DFT results

CaMgLaAg in P4mm, #99; WC; DOS within ~0.2 eV of E_F 0.862 states/eV per atom
AgBiSTe in R3m, #160; rSCAN; calculated band-gap energy 0.71 eV
B8 AlAs, -1.2% isotropic strain within the (0001) plane; r2SCAN-L; DOS within ~0.2 eV of E_F 0.207 states/eV per atom; mean magnitude of the group velocity on the Fermi surface 6.038 10⁵ m/s; total energy per atom referenced to zero strain 2.442 meV atom⁻¹; mean biaxial stress (tension positive) -1.621 GPa
Al4PAs3 in P-4m2, #115; MN12-SX; calculated band-gap energy 2.11 eV